Simulation summary

We ran PET-OMat-S (machine-learned potential) on Li3Ru3PdO8 (R-3m) (remark: without LO-TO splitting) and found that its highest-frequency Γ mode without LO–TO splitting is 515 1/cm.